Y2In4O9 (No. 8) was studied in TM (remark: doubtful: it includes the strain energy of another functional's geometry), where its mixing enthalpy with respect to C2/m Y2O3 and C2/m In2O3 equals -2.924 meV per atom.